Calculated properties

HfZrO4 (HZO) (Pc), fluorine–strontium defect pair (F_{O}–Sr_{Hf}), polar orthorhombic phase, Hf and Zr in alternate (001) planes, charge 0, spin 1/2, on the O site with 2 Hf and 1 Zr at a mean 2.11 Å, about C1 symmetry, nucleus: O with 2 Hf at 2.12 to 2.19 Å, 1 O at 2.26 Å and 1 Zr at 2.26 Å, with the most spin | HSE06 (remark: this charge is never the stable one; the defect's images may have set the spin's place) | principal ¹⁷O hyperfine value (smallest in size) 21.1 MHz | principal ¹⁷O hyperfine value (middle in size) 22.5 MHz | principal ¹⁷O hyperfine value (largest in size) -224 MHz | core-polarization part of the isotropic ¹⁷O hyperfine coupling 70.5 MHz
InGaZnO4 (IGZO) (P2/m), oxygen divacancy (V_{O}–V_{O}), Ga and Zn ordered in rows, charge +1, spin 1/2, on the O site with 3 In and 1 Zn at a mean 2.12 Å and the O site with 3 In and 1 Zn at a mean 2.12 Å, about C2h symmetry, nucleus: O with 1 Ga at 1.95 Å and 3 In at 2.18 to 2.26 Å, 2.18 Å from the atom with the most spin, mean of 4 alike | HSE06 (remark: this charge is never the stable one) | principal ¹⁷O hyperfine value (smallest in size) -15.9 MHz | principal ¹⁷O hyperfine value (middle in size) -17.2 MHz | principal ¹⁷O hyperfine value (largest in size) -30.3 MHz | core-polarization part of the isotropic ¹⁷O hyperfine coupling 2.88 MHz